Simulation summary

r2SCAN predicts that a neutral O vacancy (1-fold site) in MoPO5 (P4/n) (28-atom cell) has a theoretical widest gap near the Fermi level of 1.662 eV and a theoretical gap between filled and empty levels of 0.770 eV.
PBEsol gives Zn<sub>2</sub>SrAsSb(11-20) surface (P3m1, No. 156) (6.5 Å thick layer) an ionization potential of 3.8 eV.